Simulation summary

MeOH adsorbed on α-quartz SiO2(0001) with 9.7 geminal silanols per nm², coverage 0.70 per nm², intact | rev-vdW-DF2//r²SCAN+rVV10 (remark: the same calculation in r2SCAN+rVV10 missed its lab check) | electronic adsorption energy ΔE_ads, exothermic negative -0.61 eV